Ho₃PbN (Pm3̄m) / DFT (r2SCAN) / density: 10.95 g/cm³ / energy above competing phases: 62 meV/atom / states at Fermi level: 0.54 per eV per atom
ZnO, Ni incorporated on the Zn sublattice / the study of a defect in HSE06 (in r²SCAN's lattice, along one configuration coordinate) / width of the defect's emission band at half its height, at 300 K, by HSE06: 0.68 eV / defect's Huang-Rhys factor, by HSE06: 13.6
Cu3GeP7 (P21/m) / DFT (r2SCAN) / formation energy: -0.1 eV per atom
L12 Fe3Ga (Pm-3m) / DFT (r2SCAN) / bulk modulus: 173 GPa
Na₂Nd₂PtO₆ (C2) / DFT (r2SCAN) / volume: 13 Å³ per atom
BiHgO₂Cl(1 0 1) surface (P2₁/m) / r²SCAN+rVV10 / surface energy: 0.5 J/m²
HfMn₆Ga₂Sn₄ (P6/mmm) / DFT (r2SCAN) / formation energy: -0.2 eV per atom
Ti₂C (P4₂/mnm) / DFT (r2SCAN) / volume: 13 Å³ per atom
Mo₃Zn₂C (P4₁32) / DFT (r2SCAN) / net magnetic moment: 0.0 μB per atom
ordered Mn₅Ge₁.₅Si₁.₅(101̄2) surface (P6̄2m) / DFT (r2SCAN) / surface energy: 1.4 J/m²
Sc₄HfN₅ (Immm), Cl interstitial / DFT (r2SCAN) (remark: with one N atom pushed out of its site, with the framework broken) / binding energy of one added Cl atom: -6.37 eV
PtZn₁₅Sn₁₆Sb₃₂ (P4̄) / HSEsol / density: 5.88 g/cm³ / energy above competing phases: 32 meV/atom